DFT results

Task: estimate the DFT-PBE result for substitutional Y on the Zr site (site 2 of 2) in HfZr3O8 [#25] (substituted fraction x = 1/12).
Answer: substitution energy 2.18 eV